Si-terminated ZrSi2(021) slab with N substituted at one Si site 0.4 Å below the surface, axes c < a < b, N relaxes off the site; RPBE on rescaled rev-vdW-DF2 geometries (remark: the same calculation in rev-vdW-DF2 missed its lab check on pure metals); substitution energy of N for Si (N referenced to gas-phase NH3 minus 3/2 H2, Si to solid Si) 0.75 eV; segregation energy relative to the equivalent site 5.3 Å below the surface (negative if this site is favored) -2.54 eV
Si-terminated CoSi2(111) slab with Sn substituted at one Si site 1.5 Å below the surface; BEEF-vdW on rescaled rev-vdW-DF2 geometries (remark: the same calculation in rev-vdW-DF2 missed its lab check on pure metals; the thin clean slab is slightly more stable with its upper planes slid; metastable, as the impurity lies lower away from the site); energy change on replacing one silicon atom with tin (source: solid α-tin, sink: solid silicon) 1.88 eV; segregation energy relative to the equivalent site 6.1 Å below the surface (negative if this site is favored) 0.08 eV
As in place of one Ir atom 0.8 Å below the Si-terminated IrSi(011) surface, axes b < a < c, As relaxes off the site; RPBE on rescaled rev-vdW-DF2 geometries (remark: the same calculation in rev-vdW-DF2 missed its lab check on pure metals; metastable, as the impurity lies lower away from the site); substitution energy of As for Ir (As referenced to gas-phase AsH3 minus 3/2 H2, Ir to solid Ir) 0.65 eV
Zn substituting for one Ni atom at a depth of 0.5 Å in Ni/Si-terminated NiSi(111), lattice constants ordered b < a < c; r2SCAN+rVV10 on rescaled rev-vdW-DF2 geometries (remark: the same calculation in rev-vdW-DF2 missed its lab check on pure metals); E_sub (Zn from Zn(s), Ni to FM Ni(s)) 0.67 eV; segregation energy relative to the equivalent site 4.0 Å below the surface (negative if this site is favored) -1.42 eV
F in place of one Ru atom 3.9 Å below the stepped Ru(10-15) surface; BEEF-vdW on rescaled rev-vdW-DF2 geometries (remark: the same calculation in rev-vdW-DF2 missed its lab check on pure metals); substitutional formation energy E_f (μ_F from gaseous HF minus 1/2 H2, μ_Ru from bulk solid Ru) 4.34 eV
Sn-doped Rh(110) (one substitutional dopant, site 5.2 Å below the surface); r2SCAN+rVV10 on rescaled rev-vdW-DF2 geometries (remark: the same calculation in rev-vdW-DF2 missed its lab check on pure metals; run without spin, though it may be magnetic); energy change on replacing one rhodium atom with tin (source: solid α-tin, sink: solid rhodium) -0.68 eV
substitutional Ga at the Mo site 4.6 Å below the Si-terminated (10-11) surface of hexagonal MoSi2; BEEF-vdW on rescaled rev-vdW-DF2 geometries (remark: the same calculation in rev-vdW-DF2 missed its lab check on pure metals); substitution energy of Ga for Mo (Ga referenced to gas-phase GaH3 minus 3/2 H2, Mo to solid Mo) 2.63 eV
Nb_Ta substitutional defect in amorphous Ta4N5, arithmetic mean over sites; RPBE on r2SCAN geometries (remark: not checked against measurements; a learned potential made the glass); substitutional formation energy referenced to bulk Nb and bulk Ta -0.03 eV
C in place of one N atom in the top plane of the TiN(100) surface; RPBE on rescaled rev-vdW-DF2 geometries (remark: the same calculation in rev-vdW-DF2 missed its lab check on pure metals; run without spin, though it may be magnetic); substitution energy (C taken from gaseous CH4 minus 2 H2, N returned to gaseous NH3 minus 3/2 H2) 1.93 eV; segregation energy relative to the equivalent site 4.3 Å below the surface (negative if this site is favored) 0.25 eV
single Si impurity on a subsurface Co site 1.9 Å deep in ferromagnetic Co(0001); r2SCAN+rVV10 on rescaled rev-vdW-DF2 geometries (remark: the same calculation in rev-vdW-DF2 missed its lab check on pure metals); E_sub (Si from Si(s), Co to FM Co(s)) -0.59 eV; segregation energy relative to the equivalent site 4.0 Å below the surface (negative if this site is favored) 0.19 eV
Sb in place of one Cu atom 2.5 Å below the Cu(110) surface; rev-vdW-DF2 (remark: this method missed its lab check on pure metals); substitution energy of Sb for Cu (Sb referenced to gas-phase SbH3 minus 3/2 H2, Cu to solid Cu) -0.70 eV; segregation energy relative to the equivalent site 3.7 Å below the surface (negative if this site is favored) 0.06 eV
single F-for-Ni substitution in the outermost atomic layer of the Ni-terminated (100) facet of δ-Ni2Si, axis convention b < a < c, F relaxes away from the substitutional site; RPBE on rescaled rev-vdW-DF2 geometries (remark: the same calculation in rev-vdW-DF2 missed its lab check on pure metals; the clean slab may be magnetic); E_sub (F from HF(g) − ½ H2(g), Ni to FM bulk Ni) -0.53 eV